TaN (P-6m2), free-standing 0.72 nm thick (0001) film, 5 atomic layers, both faces Ta-terminated, with 6.7 H atoms/nm² adsorbed in an ordered layer on the top face by RPBE on rescaled r²SCAN geometries (remark: not checked against measurements) => adsorption energy per H atom relative to ½ H₂ (negative = bound, no ZPE) -1.19 eV
tungsten (W) (Im-3m), isolated 1.12 nm thick (110) slab, slab of 5 atomic layers, ordered H adlayer (7 atoms/nm²) on the top surface by RPBE on rescaled r²SCAN geometries (remark: not checked against measurements) => adsorption energy per H atom relative to ½ H₂ (negative = bound, no ZPE) -0.63 eV